{"formula": "monoclinic Al4 In1 Sb5", "sg": "#8", "xc": "HSE06", "calculated widest gap near the Fermi level [eV]": 1.504, "calculated gap between filled and empty levels [eV]": 1.504}
{"formula": "orthorhombic lead scandium tantalate (Pb2ScTaO6)", "sg": "#38", "case": "Al incorporated on the Pb sublattice, sublattice concentration 1/6", "xc": "PBE0", "remark": "doubtful", "calculated widest gap near the Fermi level [eV]": 2.460}
{"formula": "rhombohedral Mg1 O6 Si2 Zn1", "sg": "#146", "xc": "PBEsol", "calculated widest gap near the Fermi level [eV]": 4.547, "calculated gap between filled and empty levels [eV]": 4.547}
{"formula": "BiSb3Te6", "case": "sheet", "xc": "HSE06@PBE", "calculated widest gap near the Fermi level [eV]": 1.104, "calculated gap between filled and empty levels [eV]": 1.104}
{"formula": "trigonal C8 Ge1 Si7", "sg": "#156", "xc": "PBEsol", "calculated widest gap near the Fermi level [eV]": 1.857, "calculated gap between filled and empty levels [eV]": 1.857}
{"formula": "monoclinic Mo3 Se4 Te4 W1", "sg": "#6", "case": "As incorporated on the Te sublattice (site 4 of 4), 25% As doping", "xc": "vdW-DF-cx", "calculated widest gap near the Fermi level [eV]": 0.395, "calculated gap between filled and empty levels [eV]": 0.000}
{"formula": "rhombohedral C2 Si1 Ti1", "sg": "#160", "xc": "HSEsol", "calculated widest gap near the Fermi level [eV]": 2.084, "calculated gap between filled and empty levels [eV]": 2.084}
{"formula": "monoclinic Hf2 S2 Se4 Zr1", "sg": "#8", "xc": "optB88-vdW", "calculated widest gap near the Fermi level [eV]": 0.599, "calculated gap between filled and empty levels [eV]": 0.599}
{"formula": "monoclinic Ge1 N4 Si2", "sg": "#9", "case": "neutral N vacancy (site 3 of 4), periodic cell with 28 atoms", "xc": "PBEsol", "calculated widest gap near the Fermi level [eV]": 1.042, "calculated gap between filled and empty levels [eV]": 0.040}
{"formula": "Si2GeO6", "sg": "C2", "xc": "PBE", "calculated widest gap near the Fermi level [eV]": 4.564, "calculated gap between filled and empty levels [eV]": 4.564}
{"formula": "rhombohedral C5 Si4 Sn1", "sg": "#160", "xc": "GFN1-xTB (tight binding)", "calculated widest gap near the Fermi level [eV]": 2.031, "calculated gap between filled and empty levels [eV]": 2.031}
{"formula": "Hf3ZrS5Se3", "sg": "Cm", "case": "neutral Se-on-S antisite (site 2 of 5), 24-atom cell", "xc": "r2SCAN+D3(BJ)-ATM", "calculated widest gap near the Fermi level [eV]": 0.648, "calculated gap between filled and empty levels [eV]": 0.648}